DFT results

Within DFT-LDA, RbTlSe in R3m is found to have a lowest optical phonon at the zone centre (negative if imaginary) of 70.13 cm⁻¹.